DFT results

formula, space group, theory, formation enthalpy [eV atom⁻¹]
LuLiP4O12, C2/c, r²SCAN, -2.65